{"formula": "gas-phase conversion of HfCl4 to Hf(SiCl3)Cl3 via silylation by Si2Cl6 with release of SiCl4", "xc": "PBE0-D3(BJ)//ωB97X-D3(BJ)", "remark": "not checked against measurements; an atom bridges the metal and another atom in the product", "enthalpy of reaction at 298 K [kJ/mol]": 105.4}
{"formula": "gas-phase ligand-exchange reaction Hf(CH3)3F + Al(CH3)3 → Hf(CH3)4 + Al(CH3)2F", "xc": "PBE0-D3(BJ)//ωB97X-D3(BJ)", "remark": "not checked against measurements", "enthalpy of reaction at 298 K [kJ/mol]": 39.8}